1. free-standing 2H-WSe2 monolayer with Cd at the W site: dielectric-dependent range-separated hybrid r2SCAN upper end of the range of stable charges 1 e, minimum stable defect charge q_min -2 e